Simulation summary

When the loss of one H atom from adsorbed CH3N(CH)CH2 to the Ir(111) surface, leaving CH3N(C)CH2* and H* is calculated with optB88-vdW//rev-vdW-DF2 (remark: not checked against measurements), the reaction energy E_rxn, non-interacting separate adsorbates is 0.13 eV.
We ran B3LYP-D4/C-PCM with no outer waters on aqueous [In(OH)2(H2O)4]⁺ (octahedral, singlet) and found that its largest harmonic vibrational wave number ν̃ is 3817 1/cm.